DFT results

| compound | case | theory | remark | result |
|---|---|---|---|---|
| near-interface V_O in a HfO2/SiO2/Si(001) heterostructure | 0.7 Å into the amorphous SiO2 from interface 1, the upper (001) face of Si against SiO2, total charge 0, reaction: Si-Si + HF → Si-F + H-Si | r2SCAN + transition-state theory with a kT/h prefactor | one path at one site in one model; an end point may not be fully relaxed; not checked against measurements | zero-point-corrected log10 of the reverse reaction rate in s⁻¹ at 125 °C -21.1; zero-point-corrected log10 of the reverse reaction rate in s⁻¹ at 400 °C -7.0 |
| reaction Ru(tmm)* + O* → Ru(CH2C(CH)CH2)* + OH* on Ru(10-15) | tmm: trimethylenemethane | harmonic transition-state theory on optB88-vdW//rev-vdW-DF2 | the same calculation in rev-vdW-DF2 missed its lab check on barriers | log10 k_fwd (s⁻¹ per site, unit coverages) at 200 °C -6.7; log10 k_fwd (s⁻¹ per site, unit coverages) at 300 °C -3.3; log10 k_fwd (s⁻¹ per site, unit coverages) at 400 °C -1.0; log10 of the reverse rate constant in s⁻¹ at 300 °C, per site at unit coverages -0.8 |